Computed values

Sr2ScTiO6 (Fm-3m)
functional: r2SCAN
bulk modulus: 159 GPa

Mg3SnSTeSe2 (Cm)
functional: PET-MAD-S 1.6 (machine-learned potential)
bulk modulus: 50 GPa

Cs2Rb2Na4Se3S (I4mm)
functional: MACE-MPA-0 (machine-learned potential)
bulk modulus: 21 GPa

AgCu5Zn4 (P4/mmm)
functional: SevenNet-0 (machine-learned potential)
bulk modulus: 110 GPa

MgSc2Ni (P4/mmm)
functional: PBEsol
bulk modulus: 65 GPa

AuAg2In (I-4m2)
functional: PET-OMat-S (machine-learned potential)
bulk modulus: 86 GPa

Hf2WGa3 (R-3m)
functional: PBEsol
bulk modulus: 159 GPa

CuAu3Ag2Zn8 (Pm)
functional: PET-OMat-S (machine-learned potential)
bulk modulus: 85 GPa